crystal; system; functional; remark; calculated thin-slab band gap including surface states at the transition state [eV]
α-cristobalite SiO2(101) with 4.9 single silanols per nm²; "reaction O-AlMe(OiPr)* + NH2 → O-AlMe(OCMe2)* + NH3 (hydrogen abstraction by a radical; following O-H* + AlMe2(OiPr) → O-AlMe(OiPr)* + CH4; the grafted Al is bonded to one O and one OH of the surface), 1.63 nm² cell"; HSE06-D3(BJ)//r2SCAN+rVV10; the saddle may be that of another motion; 2.20